First-principles data

Within PET-OMAD-S (machine-learned potential), W2Mo2NbCrC6 in Cm ((001) biaxial strain, ε = -3.6%) is found to have a mean atomic volume of 9.6 A^3/atom.
NbCo4Mo in C2/m was studied in MACE-MPA-0 (machine-learned potential), where its bulk modulus K equals 195 GPa.
TiNiAl4 in F222 was studied in r2SCAN, where its mean atomic volume equals 14.8 A^3/atom.
Cs2NpCl6 in Fm-3m was studied in PBEsol, where its lowest zone-center optical phonon frequency (negative if imaginary) equals 34.13 cm-1.
Within r2SCAN, Y6Sb5S in C2/m (using the Y6As5S cell parameters) is found to have an avg. NN distance r_NN of 2.829 angstrom and a Sb-site bond length averaged over the 6 nearest neighbours of 2.913 angstrom.
MoRu6Co3 in P3m1 (+3% biaxial strain in the (10-10) plane) was studied in SevenNet-l3i5 (machine-learned potential), where its strain-induced change in total energy equals 26.73 meV per atom and its ⟨σ_∥⟩ (tension positive) equals 7.611 GPa.
CuAu-I-type MnNi was studied in PBEsol (remark: doubtful: it relaxed to a cell whose proportions differ from the given one's by over 8%), where its net spin moment equals 0.00 μ_B/atom.
VSe in P63/mmc ((0001) biaxial strain, ε = +2%) was studied in PBEsol+DMFT (remark: not the ground state), where its maximum dynamically screened moment of a d shell in the paramagnetic state equals 2.956 μ_B and its highest instantaneous on-site magnetic moment of the d electrons equals 3.101 μ_B.